DFT results

When ordered VSi0.5Ge0.5 [Fm-3m] (at 12 GPa) is calculated with PBEsol+SOC, the DOS near EF (about ±0.2 eV) is 1.061 states/eV per atom and the mean magnitude of the group velocity on the Fermi surface is 3.186 10⁵ m/s.
When VAu2 [Immm] is calculated with optB88-vdW (remark: not the ground state), the DOS near EF (about ±0.2 eV) is 1.080 states/eV per atom, the mean magnitude of the group velocity on the Fermi surface is 2.237 10⁵ m/s, the spin polarization P close to the Fermi level is 69.16 % and the maximum site-projected spin moment is 1.538 μB.
We ran rev-vdW-DF2 on Pt4In3Sn [Fmmm] (at the lattice parameters of Pt4In3Ga) and found that its DOS near EF (about ±0.2 eV) is 0.362 states/eV per atom.
When Hf3In2 [R-3m] (at 1 GPa) is calculated with DFT-PBEsol, the DOS near EF (about ±0.2 eV) is 0.964 states/eV per atom.